DFT results

Dy₃GaO₆ (No. 36); r²SCAN; vibrational free energy (50 K) 61 meV/atom; vibrational free energy (100 K) 59 meV/atom; vibrational free energy (200 K) 49 meV/atom; vibrational free energy (298 K) 31 meV/atom; vibrational free energy (600 K) -62 meV/atom; vibrational free energy (1000 K) -241 meV/atom
K₂Li₁₄Pb₃O₁₄ (No. 71); r²SCAN; vibrational free energy (50 K) 68 meV/atom; vibrational free energy (100 K) 66 meV/atom; vibrational free energy (200 K) 58 meV/atom; vibrational free energy (298 K) 42 meV/atom; vibrational free energy (600 K) -41 meV/atom; vibrational free energy (1000 K) -206 meV/atom
Ag2Al2Se3S (C2); r²SCAN; vibrational free energy (50 K) 33 meV/atom; vibrational free energy (100 K) 27 meV/atom; vibrational free energy (200 K) 5 meV/atom; vibrational free energy (298 K) -28 meV/atom; vibrational free energy (600 K) -170 meV/atom; vibrational free energy (1000 K) -417 meV/atom
Zr5CSb3 (P63/mcm); r²SCAN; vibrational free energy (50 K) 34 meV/atom; vibrational free energy (100 K) 31 meV/atom; vibrational free energy (200 K) 13 meV/atom; vibrational free energy (298 K) -16 meV/atom; vibrational free energy (600 K) -145 meV/atom; vibrational free energy (1000 K) -376 meV/atom
Ba₃PdAl₁₀O₂₀ (No. 12); r²SCAN; vibrational free energy (50 K) 82 meV/atom; vibrational free energy (100 K) 80 meV/atom; vibrational free energy (200 K) 73 meV/atom; vibrational free energy (298 K) 60 meV/atom; vibrational free energy (600 K) -15 meV/atom; vibrational free energy (1000 K) -166 meV/atom
CdI2-type RhTe₂; r2SCAN+rVV10; vibrational free energy (50 K) 23 meV/atom; vibrational free energy (100 K) 17 meV/atom; vibrational free energy (200 K) -7 meV/atom; vibrational free energy (298 K) -43 meV/atom; vibrational free energy (600 K) -198 meV/atom; vibrational free energy (1000 K) -462 meV/atom
Sr₄Al₆O₁₂Te (No. 217); r²SCAN; vibrational free energy (50 K) 74 meV/atom; vibrational free energy (100 K) 71 meV/atom; vibrational free energy (200 K) 60 meV/atom; vibrational free energy (298 K) 42 meV/atom; vibrational free energy (600 K) -49 meV/atom; vibrational free energy (1000 K) -223 meV/atom
Mg₆NiMnO₈ (No. 123); r2SCAN+U; vibrational free energy (50 K) 69 meV/atom; vibrational free energy (100 K) 68 meV/atom; vibrational free energy (200 K) 63 meV/atom; vibrational free energy (298 K) 50 meV/atom; vibrational free energy (600 K) -23 meV/atom; vibrational free energy (1000 K) -177 meV/atom
Y₃O₄Br (No. 63); r²SCAN; vibrational free energy (50 K) 54 meV/atom; vibrational free energy (100 K) 51 meV/atom; vibrational free energy (200 K) 39 meV/atom; vibrational free energy (298 K) 18 meV/atom; vibrational free energy (600 K) -84 meV/atom; vibrational free energy (1000 K) -277 meV/atom
Ba₆Te₅Se (No. 12); r2SCAN+rVV10; vibrational free energy (50 K) 14 meV/atom; vibrational free energy (100 K) 5 meV/atom; vibrational free energy (200 K) -28 meV/atom; vibrational free energy (298 K) -73 meV/atom; vibrational free energy (600 K) -257 meV/atom; vibrational free energy (1000 K) -561 meV/atom
Cr₅Ge₃ (No. 140); r²SCAN; vibrational free energy (50 K) 30 meV/atom; vibrational free energy (100 K) 27 meV/atom; vibrational free energy (200 K) 9 meV/atom; vibrational free energy (298 K) -21 meV/atom; vibrational free energy (600 K) -154 meV/atom; vibrational free energy (1000 K) -390 meV/atom
monoclinic Rb₂MoO₄; r²SCAN; vibrational free energy (50 K) 54 meV/atom; vibrational free energy (100 K) 49 meV/atom; vibrational free energy (200 K) 30 meV/atom; vibrational free energy (298 K) 1 meV/atom; vibrational free energy (600 K) -123 meV/atom; vibrational free energy (1000 K) -344 meV/atom
NiPt(CN)6 (Fm-3m); r²SCAN; vibrational free energy (50 K) 112 meV/atom; vibrational free energy (100 K) 110 meV/atom; vibrational free energy (200 K) 101 meV/atom; vibrational free energy (298 K) 86 meV/atom; vibrational free energy (600 K) 6 meV/atom; vibrational free energy (1000 K) -150 meV/atom
Y₂Ti₂O₇ (No. 12); r²SCAN; vibrational free energy (50 K) 67 meV/atom; vibrational free energy (100 K) 66 meV/atom; vibrational free energy (200 K) 56 meV/atom; vibrational free energy (298 K) 40 meV/atom; vibrational free energy (600 K) -48 meV/atom; vibrational free energy (1000 K) -219 meV/atom
Pr₂Tl (No. 59); r²SCAN; vibrational free energy (50 K) 11 meV/atom; vibrational free energy (100 K) 1 meV/atom; vibrational free energy (200 K) -36 meV/atom; vibrational free energy (298 K) -85 meV/atom; vibrational free energy (600 K) -281 meV/atom; vibrational free energy (1000 K) -600 meV/atom
AgGaGeSe₄ (No. 82); r2SCAN+rVV10; vibrational free energy (50 K) 27 meV/atom; vibrational free energy (100 K) 21 meV/atom; vibrational free energy (200 K) -2 meV/atom; vibrational free energy (298 K) -37 meV/atom; vibrational free energy (600 K) -186 meV/atom; vibrational free energy (1000 K) -443 meV/atom